Computed values

r²SCAN ΔSCF gives a Zn atom (neighbours O at 1.79, 1.84 and 1.98 Å; nearest metal Zn at 2.79 Å; 2.36 Å from the defect) at an O vacancy (charge +2; the missing O was bonded to 4 Zn; nearest metals Zn at 2.4 Å, Zn at 2.5 Å, Zn at 2.7 Å, Zn at 2.8 Å and Zn at 3.2 Å) in amorphous Ga-Zn mixed oxide with a molar Ga-to-Zn ratio of 1:2 (remark: not checked against measurements; a learned potential made the glass; without the cell's charged background, about 0.2 eV higher per unit of positive charge) a Zn 2p XPS binding energy shift vs. the mean over Zn atoms in the defect-free film of 0.89 eV.
ωB97M-V/SMD//B3LYP-D4 with no outer waters gives the substitution step from [Ta(C<sub>2</sub>H<sub>3</sub>O<sub>2</sub>)(OH)<sub>5</sub>]⁻ to [TaO(C<sub>2</sub>H<sub>3</sub>O<sub>2</sub>)<sub>2</sub>(OH)<sub>2</sub>(H<sub>2</sub>O)]⁻ in water (C<sub>2</sub>H<sub>4</sub>O<sub>2</sub> consumed, H<sub>2</sub>O released) (ligand, in any protonation state: acetate) (remark: not checked against measurements, and ωB97M-V/SMD's mean absolute error on binding constants is 9.3 log units) a log K at 25 °C of 2.1 and a standard-state reaction Gibbs free energy (25 °C) of -12.0 kJ/mol.
r2SCAN gives an O atom (bonded to 1 In and 3 Zn; 3.40 Å from the defect) at an O vacancy with one H 3.9 Å away (charge -1; as H on metal; the missing O was bonded to 1 In and 3 Zn; the metals nearest to the vacant site are Zn at 1.5 Å, Zn at 1.7 Å, Zn at 1.8 Å, Zn at 2.6 Å and Zn at 2.9 Å) in amorphous In-Zn oxide (In:Zn = 1:3) (remark: not checked against measurements; a learned potential made the glass; metals trap two of the electrons, and in HSE06 such forms are almost never as stable as charge +1; without the cell's charged background, about 0.2 eV higher per unit of positive charge; with the core hole its sign may differ) an initial-state O 1s core-level binding energy shift relative to the O average in the defect-free film of -0.33 eV and an initial-state ΔBE(O 1s) vs. the same atom without the defect of -0.16 eV.
r2SCAN predicts that Mo diffusion along the coincidence interface of Ru(0001) with Ta-terminated WC-type TaN(0001) (16:13 heterointerface supercell, azimuthal angle 13.9°, misfit strain of 2.2% and 2.2% accommodated in TaN) (remark: this method missed its lab check; an idealized interface; metastable, as the host can rebuild around the defect) has a total activation energy for diffusion along [2-1-10] of 4.16 eV, a total activation energy for diffusion along [01-10] of 4.16 eV, a minimum activation energy over directions, referenced to bulk diffusion of -1.10 eV and a lowest grain-boundary diffusion activation energy relative to bulk, including the segregation energy of -1.22 eV.